Simulation summary

Si-terminated bare CoSi₂(111) surface (outermost trilayer Si-Co-Si), surface Co atom (bonded to H and 7 Si, and to C of the adsorbate; 0.4 Å below the adsorbate-free surface's top heavy atom) beside reacted InMe3 (split into CH3In (on Co and Si), CH3 (on Co and Si) and CH3 (on Si)), coverage 0.91 per nm² by RPBE ΔSCF on r2SCAN+rVV10 geometries (remark: its lab check passed, but had no case like this; its calibration, in a metal, may not carry over; other products may be lower) → core-level Co 2p3/2 binding energy (from the Fermi level, calibrated to one measured line) 778.44 eV
rearranged m-ZrO₂(001) slab with HF adsorbed on the bare surface at an areal density of 16.8 nm⁻², reaction HF(g) → HF(surface, split or whole), 1.07 nm² cell by HSE06//r2SCAN+rVV10 (remark: not checked against measurements; a rebuilt layer, which a real surface needn't reach) → mean reaction energy (from zero up to this coverage) -1.27 eV, mean reaction energy (from 11.2 per nm² up to this coverage) -0.92 eV
OH-terminated α-cristobalite SiO₂(101) with 4.9 single Si-OH groups per nm², band of the bend of OH bonded to Hf and Si (one mode per cell) at the reacting site after the step O-HfI3* + H2S → O-HfI2(SH)* + HI (earlier: HfI4 binds at O-H and loses I as HI), 1.6 nm² cell by rev-vdW-DF2 (remark: such values missed their lab check in r2SCAN+rVV10; the product may have lower forms) → harmonic wavenumber 1067 cm-1
WC (P-6m2), Bi diffusing by the vacancy mechanism, on C's site, paired with a vacancy of C by r2SCAN (remark: not checked against measurements; activation energies built on it missed their lab check) → migration barrier (within the (001) plane) 4.34 eV, upper bound on the migration barrier (in all three dimensions) 5.50 eV, top of the highest hop in which the guest moves (above the lowest guest-vacancy pair) 4.34 eV
Cl-covered Si(111) at 11.7 Cl atoms/nm², starting from the clean (2×2) reconstruction with adatoms and rest atoms, 1.53 nm² cell by rev-vdW-DF2//r2SCAN+rVV10 (remark: a rebuilt layer, which a real surface needn't reach; r2SCAN+rVV10 missed its lab check on level shifts) → shift of the vacuum level from the unmodified surface (against the potential deep in the slab) 1.06 eV
amorphous Ga-Zn-O with Ga:Zn = 5:1, Ga atom (bonded to 4 O; 3.24 Å from the defect) at interstitial H (charge +1; as a hydroxyl; nearest metals Ga at 2.4 Å, Ga at 2.4 Å, Ga at 2.4 Å, Ga at 2.5 Å and Ga at 2.9 Å) by LAK on r2SCAN geometries (remark: such values missed their lab check; a learned potential made the glass) → quadrupole coupling C_Q of ⁷¹Ga -11.0 MHz
the gas-phase oxidative addition RhCl(CO)2 + HBr → RhHBrCl(CO)2 by PW6B95-D3(BJ)//ωB97X-D3(BJ) (remark: the same calculation in ωB97M-V missed its lab check on activation energies) → activation enthalpy at 298 K (from separated reactants, singlet path) -33.4 kJ/mol
interstitial H near the interfaces of the Hf₀.₅Zr₀.₅O₂/SiO₂/Si(001) structure, 0.7 Å into the amorphous SiO2 from interface 2, the first interface of SiO2 with Hf0.5Zr0.5O2, bonded to 1 O at charge +1, bonded to 1 Si at charge -1, Fermi level at the VBM of Si, against H2 molecules by r2SCAN (remark: one site in one model; not checked against measurements) → formation energy (charge +1) -0.12 eV
Si dangling bond back-bonded to three C atoms near the SiO₂/4H-SiC(1-100) interface, 0.2 Å into the 4H-SiC from interface 1, total charge 0, reaction: Si• + H2O → Si-OH + H by HSE06 + transition-state theory with a kT/h prefactor (remark: one path at one site in one model; not checked against measurements) → log10 of the zero-point-corrected forward rate per second (at 125 °C) 0.0, log10 of the zero-point-corrected forward rate per second (at 400 °C) 5.5
alpha-Al₂O₃ (R-3c), Zn(Al)–Cuᵢ, charge +1, spin 1/2, about C1 symmetry, nucleus: O with 3 Al at 1.85 to 2.03 Å, 1 Cu at 1.96 Å and 1 Zn at 2.13 Å, 1.96 Å from the atom with the most spin by DD-PBE0 on HSE06 geometries → isotropic ¹⁷O hyperfine coupling a -33.2 MHz, axial ¹⁷O hyperfine coupling b (A∥ = a + 2b) -12.8 MHz, net spin on the atom (in its Voronoi cell) 0.064 electrons
aqueous conversion of [Ge(H2PO4)(OH)(H2O)] (trigonal pyramidal, singlet, ligand bound by 1 phosphoryl O, protonated at phosphoryl O ×2) to [Ge(HPO4)(H2O)] (trigonal pyramidal, singlet, ligand bound by 2 phosphoryl O, protonated at phosphoryl O), balanced by liquid water; ligand, in any protonation state: phosphate by r2SCAN-D4/SMD//B3LYP-D4 with no outer waters (remark: not checked against measurements) → standard Gibbs energy change at 25 °C 31.3 kJ/mol
gaseous Ni(PH3), name: (phosphine)nickel by binary-encounter-Bethe (BEB) theory on Hartree-Fock orbitals with an ωB97M-V threshold (remark: not checked against measurements; its ionization threshold is unsure) → total electron-impact ionization cross section at 50 eV 9.19 Å², total electron-impact ionization cross section at 70 eV 9.79 Å², total electron-impact ionization cross section at 100 eV 9.80 Å², total electron-impact ionization cross section at 200 eV 8.51 Å², total electron-impact ionization cross section at 500 eV 5.62 Å², total electron-impact ionization cross section at 1000 eV 3.61 Å²
gas-phase adduct of Rh(CH₂CHCH₂)(CO)₂ with PH₃ preceding protonolysis to Rh(PH₂)(CO)₂ and CH₃CHCH₂, singlet by PBE0-D3(BJ)//ωB97X-D3(BJ) (remark: not checked against measurements) → enthalpy at 298 K relative to the separated reactants -46.7 kJ/mol
rutile SnO₂ (P4₂/mnm), Coᵢ, in the lowest form on its migration path by HSE06 (remark: not checked against measurements) → relaxation volume (charge +3, Fermi level at the valence band top) 6.6 Å³, relaxation volume (charge +3, Fermi level at the conduction band bottom) 33.1 Å³
outward diffusion of O at the Si-terminated NiSi2(111) surface, the most weakly bound atom of an adsorbed layer of 5.9 O atoms/nm² (3 per cell), with the others left on the surface, from its most stable site up to 2.58 Å deep to that on the surface by rev-vdW-DF2 (remark: not checked against measurements; the layer reconstructs the surface, and other reconstructions may be lower; a whole plane shifted sideways, so it may depend on the slab's size; the saddle leads to a state with a displaced host atom; not the effective barrier, as the route passes a lower minimum that would trap the atom) → energy of the saddle point relative to the starting site (without zero-point energy) 0.22 eV
Au_Si–H complex near the Si(001)/Si₄O₅N₂ interface, 3.4 Å into the Si from interface 1 by HISS (remark: one site in one model; shallow levels aren't counted) → stable charge with the Fermi level at the VBM of Si 1 e, stable charge with the Fermi level at the CBM of Si -1 e
N_O near the a-Al₂O₃/a-InGaZn₄O₇ interface, 6.4 Å into the amorphous InGaZn4O7 from interface 1, at a site bonded to 1 Ga + 1 In + 2 Zn by TASK (remark: one site in one model; a metastable level in HSE06; the glass itself may hold the carrier; the same calculation in HSE06 missed its lab check) → transition level above valence band of amorphous InGaZn4O7 (0/-1) 0.18 eV
bare wurtzite ZnO(10-10) surface, C atom (in C5HF6O2; bonded to O and 2 C; one of 2 alike) of reacted hexafluoroacetylacetone (enol) (split into C5HF6O2 (on Zn) and H (on O)), coverage 0.75 per nm² by HSE06 ΔSCF on r2SCAN+rVV10 geometries (remark: not checked against measurements; other products may be lower; less sure, as electrons probably drifted into a level that the hole pulls down) → core-level C 1s binding-energy shift (relative to C bonded to O and 2 C in gaseous Hhfac, a mean over 2 such atoms) -1.82 eV
Ir(CH₂CHCH₂)(CO)₃* dissociation into Ir(CH₂CHCH₂)(CO)₂* and CO* on Ir(211) with 7.7 preadsorbed NH per nm², 1.82 nm² cell by rev-vdW-DF2 → Ir-C distance in the transition state (breaking bond) 2.33 Å, magnitude of the transition state's imaginary frequency (rigid slab) 96 cm-1, net Bader charge on the adsorbate in the transition state -0.67 e, zero-point correction to the forward barrier -0.01 eV
interstitial H near the interface of pseudomorphic Ge on Si(001), 0.0 Å into the Si from interface 1, bonded to 1 Ge + 1 Si at charge +1, bonded to 1 Si at charge -1 by HSE06 (remark: one site in one model) → net spin moment (charge state +1) 0.00 μB, length of the H atom's shortest bond, to Si (charge state +1) 1.553 Å, intrinsic atomic orbital (IAO) charge of the H atom (charge state +1) -0.12 e
lone strontium atom on a free-standing one-layer 1T-HfSe₂ membrane with one missing Se atom in the top face by HSE06+rVV10 on r2SCAN+rVV10 geometries (remark: the same calculation in r2SCAN+rVV10 missed its lab check; may not be converged) → energy relative to the free atom (at the transition state for passing through) 0.06 eV, energy relative to an adatom on the pristine sheet (at the transition state for passing through) 3.24 eV
amorphous Ga-Zn-O with Ga:Zn = 2:1, Zn atom (bonded to 4 O at 1.90 to 1.97 Å), defect-free, quenched sample 7 by r2SCAN with semicore states (remark: such values missed their lab check; a learned potential made the glass) → quadrupole coupling C_Q of ⁶⁷Zn 15.5 MHz
reaction MoCp(CO)2(NO)* → MoCp(CO)2* + NO* on Mo(321) precovered with 1.8 (Cp) per nm², 1.67 nm² cell by optB88-vdW//rev-vdW-DF2 (remark: the same calculation in rev-vdW-DF2 missed its lab check on clean surfaces' barriers; the saddle has no imaginary mode on a rigid slab) → energy of the transition state relative to the gas-phase reactant -4.45 eV
fluorosilicate glass (SiOF) with 7% F (modelled as Si36F8O68), reaction Si-O + HBr → Si-Br + H-O of one molecule with one Si-O bond, at one 1.62 Å bond picked for a low transition state, with the attacked Si bonded to 1 F and 3 O, and the leaving O to 2 Si at an angle of 122° to the bond by rev-vdW-DF2 on r2SCAN+rVV10 geometries (remark: barely checked against measurements; the glass is a bond-switching model; probably about 0.2 eV too low, to judge by coupled cluster on molecules; the attacked bond doesn't fully break) → transition-state energy (relative to the free gas and the empty glass) 0.99 eV, activation barrier (from the molecule's lowest state beside the bond) 0.87 eV